bond-breaking step RuO2* → RuO* + oxygen adatom on ruthenium (0001) with a preadsorbed CO density of 3.9 nm⁻², in-plane cell area 1.02 nm² by RPBE//rev-vdW-DF2 => activation barrier from the adsorbed reactant 0.61 eV, reverse activation barrier from the separately adsorbed products 0.79 eV
the reaction SiH3N(C(CH3)(NCH3))(CH3)* → SiH2N(C(CH3)(NCH3))(CH3)* + H* on Ni/Si-terminated NiSi(111) by RPBE//rev-vdW-DF2 (remark: the barrier may be too low, as DFT didn't follow the whole path; it probably has a faster way to split) => activation barrier from the adsorbed reactant 0.09 eV, energy of the transition state relative to the gas-phase reactant -0.34 eV
elementary step Ta(NH2)(HF)F(ad) → Ta(NH2)F(ad) + HF(ad) on ε-TaN(10-11) terminated by N atoms by RPBE//rev-vdW-DF2 (remark: freeing the products takes more than this barrier; a reactant or product has no intact minimum; the top lies below the separated reactants or products) => activation barrier from the adsorbed reactant -0.06 eV
breakdown of Co(CO)(NO) already adsorbed on cobalt (0001) into Co(NO)* and CO* by optB88-vdW//rev-vdW-DF2 (remark: the same calculation in rev-vdW-DF2 missed its lab check; a ligand is bound by another atom than usual) => activation barrier from the adsorbed reactant 0.32 eV